1. CuSiP2 [I-42d], -3.6% uniaxial strain along [100]: PBEsol average volume per atom 17.6 Å^3/atom
2. CrLiTe$_2$ [P$\bar{3}$m1]: WC average volume per atom 22.3 Å^3/atom